Calculated properties

Compound  Symmetry  System  Functional  Result
B5GaN5P  P3m1  (0001) in-plane biaxial strain of -2.4%  PBE  energy difference ΔE with respect to the unstrained lattice 17.07 meV per atom; mean biaxial stress (tension positive) -14.17 GPa
SSe2Te2Zn5  R3m  uniaxial strain ∥ [11-20]: +2.4%  Stillinger-Weber (force field)  cell volume per atom 24.8 Å^3/atom
trirutile zinc tantalate  -  -  PBE  E_form -2.50 eV atom⁻¹
CHfSiTi  R3m  -  LDA  density of states N(E) averaged over approximately E_F ± 0.2 eV 0.393 states/eV per atom; mean carrier speed at the Fermi energy 4.785 10⁵ m/s
iron palladium  C2/m  -  PBE  average Fe-site bond length (12 nearest neighbors) 2.698 Å
Ga2GeSe2Te2  I-4m2  -  PBE  cell volume per atom 25.5 Å^3/atom
C3Ge5  P3m1  at 8 gigapascals  PBEsol  cell volume per atom 14.2 Å^3/atom
ZnSiN2  R3m  -  PBE+D3(BJ)  incompressibility 180 GPa